Calculated properties

formula; method; remark; log10 of the doping limit per cm³
10^20 cm⁻³ Ga-doped silicon grown at a temperature of 950 °C; our DFT code (r²SCAN); in holes, at the solubility limit; 20.18
niobium-doped WS2 with a dopant concentration of 10^15.3 cm⁻³, annealed at 650 °C after growth at 675 °C, an anion share of 0.6 and a hydrogen partial pressure of 10^−0.5 bar; VASP (PBEsol with hybrid band edges); "hydrogen from H2 or its compound with the anion, whichever gives it the lower chemical potential; in holes, at the solubility limit"; 19.31
aluminum-doped 4H-SiC with a doping concentration of 10^18.3 cm⁻³, grown at 2200 °C, an anion share of 1 and a hydrogen pressure of 10^−1 bar; our DFT code (r²SCAN); "hydrogen from H2 or its compound with the anion, whichever gives it the lower chemical potential; in holes, at the solubility limit"; 20.65
ZnTe with 10^17.5 arsenic dopant atoms per cubic centimetre, synthesized at 700 °C with the anion share set to 0; VASP (PBEsol); in holes, at the solubility limit; 20.19
sodium-doped SnS with a dopant concentration of 10^18 cm⁻³, annealed at 275 °C after growth at 500 °C, an anion share of 1 and a hydrogen partial pressure of 10^−2.5 bar; VASP (PBEsol); "hydrogen from H2 or its compound with the anion, whichever gives it the lower chemical potential; in holes, at the solubility limit"; 20.48
SnSe with 10^20.2 sodium dopant atoms per cubic centimetre, synthesized at 700 °C with the anion share set to 0.6; HSE (33% exact exchange) defect energies in mass action; in holes, at the solubility limit; 20.07
zinc-doped GaAs with a dopant concentration of 10^18.8 cm⁻³, annealed at 475 °C after growth at 600 °C, an anion share of 0.33 and a hydrogen partial pressure of 10^−1 bar; HSE (33% exact exchange) defect energies in mass action; in holes, at the solubility limit; 19.33
GaAs, doped with 10^18.45 cm⁻³ Be, grown at 1000 °C with anion share 0.65; VASP (PBEsol with hybrid band edges); in holes, at the solubility limit; 20.35